Computed values

| Compound | Case | Theory | Remark | Result |
|---|---|---|---|---|
| Si(111)-H surface (one H on each top Si atom) at an adsorbed HF coverage of 3.5 per nm² | reaction HF(g) → HF(surface, split or whole), 1.15 nm² surface cell | rev-vdW-DF2//r2SCAN+rVV10 | r2SCAN+rVV10 missed its lab check on metals; a rebuilt layer, which a real surface needn't reach | mean energy change of the reaction on going from zero to this coverage -1.02 eV; interval-averaged reaction energy (coverage from 2.6/nm² to the current coverage) -0.98 eV |
| F/NH-terminated β-Si<sub>3</sub>N<sub>4</sub>(0001) (6.0 F/nm², 6.0 NH/nm²) after adsorption of 2.7 HF/nm² | reaction HF(g) → HF(surface, split or whole), 1.50 nm² surface cell | r2SCAN+rVV10 | not checked against measurements; a rebuilt layer, which a real surface needn't reach | mean energy change of the reaction on going from zero to this coverage -1.04 eV; interval-averaged reaction energy (coverage from 1.3/nm² to the current coverage) -1.12 eV |
| silanol-terminated α-cristobalite SiO<sub>2</sub>(101) (4.9 single silanols/nm²) with 4.9 OH/nm² replaced by Cl | reaction OH(surface) + HCl(g) → Cl(surface) + H2O(g), 1.63 nm² surface cell | RPBE//r2SCAN+rVV10 | not checked against measurements | mean energy change of the reaction on going from zero to this coverage 0.16 eV; interval-averaged reaction energy (coverage from 3.7/nm² to the current coverage) 0.17 eV |
| HF-exposed a-HfO<sub>2</sub> (initially 6.7 OH/nm²), HF uptake 6.7 nm⁻² | reaction HF(g) → HF(surface, split or whole), 1.20 nm² surface cell | r2SCAN+rVV10 | not checked against measurements; a rebuilt layer, which a real surface needn't reach; one patch of a glass that a learned potential made | mean energy change of the reaction on going from zero to this coverage -1.45 eV; interval-averaged reaction energy (coverage from 5.0/nm² to the current coverage) -1.35 eV |